Pt3Fe (I4/mmm) by N12 → total magnetic moment per atom 0.99 μ_B/atom; vs expt.: Pt3Fe (disordered fcc, Fm-3m): saturation moment per atom 1 μB (disordered by cold working, low temperature)
CeTeCl (P4/nmm) by OFR2 → total magnetic moment per atom 0.33 μ_B/atom
Ni2Pt(100) slab (C2/m), 15.4 Å film by r2SCAN+rVV10 → total magnetic moment per atom 0.73 μ_B/atom
MnCaF6(010) slab (C2/m), 8.6 Å film by DFT (LDA) → total magnetic moment per atom 0.38 μ_B/atom
Co3Rh2 (R-3m) by DFT-PBEsol → total magnetic moment per atom 1.20 μ_B/atom
FeZrSb(11-20) slab (P6_3mc), 4.3 Å film by DFT-r2SCAN → total magnetic moment per atom 0.79 μ_B/atom
VAlGa2Mg2S6Se2 (Cm) by DFT-PBEsol → total magnetic moment per atom 0.14 μ_B/atom
Co2V2O7 (C2/m), (110) surface, 9.8 Å film by HSEsol → total magnetic moment per atom 0.55 μ_B/atom
Ga2Ni8Sb, thin (001)-oriented layer, about 11 Å thick (on the ordered crystal's own axes), with Ru for the outermost Ni by DFT-PBEsol → total magnetic moment per atom 0.15 μ_B/atom
Cu2Sb-type AlMnGe(100) slab, 9.6 Å film by DFT-PBEsol → total magnetic moment per atom 0.75 μ_B/atom
Mn2Hg5 (P4/mbm), (100) surface, 9.7 Å film by DFT-HSE06 → total magnetic moment per atom 1.25 μ_B/atom
In2Co, thin (101)-oriented layer, about 8 Å thick, with Fe for the outermost Co by DFT-PBEsol → total magnetic moment per atom 0.36 μ_B/atom